{"compound": "orthorhombic Co2 Pd3", "space_group": "Cmmm, orthorhombic", "method": "PBEsol+DMFT", "largest lasting moment of a d shell in the paramagnet [μB]": 1.685, "largest instantaneous moment of a d shell [μB]": 1.931, "mass enhancement of the quasiparticles": 4.223}
{"compound": "orthorhombic C2 Co5 Ga1", "space_group": "Immm, orthorhombic", "method": "PBEsol+DMFT", "largest lasting moment of a d shell in the paramagnet [μB]": 0.485, "largest instantaneous moment of a d shell [μB]": 1.522, "mass enhancement of the quasiparticles": 1.544}
{"compound": "monoclinic Co1 Rh2", "space_group": "C2/m, monoclinic", "method": "PBEsol+DMFT", "largest lasting moment of a d shell in the paramagnet [μB]": 1.045, "largest instantaneous moment of a d shell [μB]": 1.766, "mass enhancement of the quasiparticles": 1.981}
{"compound": "rhombohedral N2 O3 V1 Zr4", "space_group": "R-3m, rhombohedral", "method": "PBEsol+DMFT", "largest lasting moment of a d shell in the paramagnet [μB]": 2.405, "largest instantaneous moment of a d shell [μB]": 2.633}